| compound | case | functional | remark | E$_{TS}$ − E(gas-phase reactant) [eV] |
|---|---|---|---|---|
| reaction Rh(EtCp)(cod)* → Rh(cyclo[C(CHCH3)CHCHCHCH])(cod)* + H* on Rh(211) precovered with 7.9 NH per nm² | 1.78 nm² cell, cod: 1,5-cyclooctadiene | r²SCAN+rVV10//rev-vdW-DF2 | the same calculation in rev-vdW-DF2 missed its lab check on clean surfaces' barriers; any barrier to entering the layer is left out; the slab's lower magnetic state isn't used | -0.48 |
| reaction Ru(cymene)(chd)* → Ru(cymene)* + chd* on Ru(0001) precovered with 10.1 H per nm² | 1.59 nm² cell, chd: 1,3-cyclohexadiene, cymene: p-cymene | RPBE//rev-vdW-DF2 | the layer rearranges into a higher form than its reference, and a lower one may exist; the search may have missed a lower arrangement of the layer; the path may rise further; any barrier to entering the layer is left out; only an estimate, as no saddle converged | 2.58 |